Within HSE06, orthorhombic BaGd₂NiO₅ (barium gadolinium nickel oxide) [Immm] is found to have a largest unsigned sphere-projected magnetic moment among gadolinium sites of 6.87 μ_B and a largest unsigned sphere-projected magnetic moment among nickel sites of 1.63 μ_B.
monoclinic Sr₂VF₇ (strontium vanadium fluoride) [P2₁/c] was studied in HSE06, where its largest unsigned sphere-projected magnetic moment among vanadium sites equals 1.57 μ_B.
triclinic W₂NbMnLi₄O₁₂ [P1] was studied in HSE06, where its largest unsigned sphere-projected magnetic moment among manganese sites equals 3.32 μ_B.
Within HSE06, triclinic MnFe₃Sb₂P₆O₂₄ [P1] is found to have a largest unsigned sphere-projected magnetic moment among iron sites of 4.10 μ_B, a largest unsigned sphere-projected magnetic moment among manganese sites of 3.30 μ_B and a largest unsigned sphere-projected magnetic moment among oxygen sites of 0.12 μ_B.
triclinic C₁₆H₃₄Cu₂N₈O₂PtS₄ [P1̄] was studied in HSE06, where its largest unsigned sphere-projected magnetic moment among copper sites equals 0.71 μ_B.
Within HSE06, cubic Sr₂NbMoO₆ (strontium niobium molybdenum oxide) [Fm3̄m] is found to have a largest unsigned sphere-projected magnetic moment among molybdenum sites of 1.50 μ_B.
orthorhombic LaCe₂UO₈ (lanthanum cerium uranium oxide) [Pmmm] was studied in HSE06, where its largest unsigned sphere-projected magnetic moment among uranium sites equals 0.88 μ_B.
Within HSE06, monoclinic Sr₂NiPtO₆ (strontium nickel platinum oxide) [C2/m] is found to have a largest unsigned sphere-projected magnetic moment among nickel sites of 1.75 μ_B, a largest unsigned sphere-projected magnetic moment among platinum sites of 0.69 μ_B and a largest unsigned sphere-projected magnetic moment among oxygen sites of 0.23 μ_B.
monoclinic Ac₂MgIrO₆ (actinium magnesium iridium oxide) [P2₁/c] was studied in HSE06, where its largest unsigned sphere-projected magnetic moment among iridium sites equals 0.50 μ_B.
Within HSE06, triclinic Bi₂OsO₆ (bismuth osmium oxide) [P1̄] is found to have a largest unsigned sphere-projected magnetic moment among osmium sites of 0.64 μ_B and a largest unsigned sphere-projected magnetic moment among oxygen sites of 0.17 μ_B.
Within HSE06, triclinic Ag₃AsF₁₂ [P1̄] is found to have a largest unsigned sphere-projected magnetic moment among silver sites of 0.58 μ_B.
tetragonal Rb₂MnCl₅ (rubidium manganese chloride) [I4mm] was studied in HSE06, where its largest unsigned sphere-projected magnetic moment among manganese sites equals 3.69 μ_B.
Within HSE06, Mg30MnTiO32 [P4/mmm] is found to have a largest unsigned sphere-projected magnetic moment among manganese sites of 4.21 μ_B and a largest unsigned sphere-projected magnetic moment among titanium sites of 1.33 μ_B.
Within HSE06, monoclinic NaCoZr₂F₁₁ (sodium cobalt zirconium fluoride) [C2/m] is found to have a largest unsigned sphere-projected magnetic moment among cobalt sites of 2.67 μ_B.
Within HSE06, Co3NbO8 [Cc] is found to have a largest unsigned sphere-projected magnetic moment among cobalt sites of 1.06 μ_B.
MnSnF4 [I41md] was studied in HSE06, where its largest unsigned sphere-projected magnetic moment among manganese sites equals 4.27 μ_B.